Calculated properties

crystal	symmetry	theory	remark	long-wavelength transverse optical (TO) phonon frequency [cm-1]
2H-SnS2	P-3m1	HSE06+D3	the highest polar mode's	355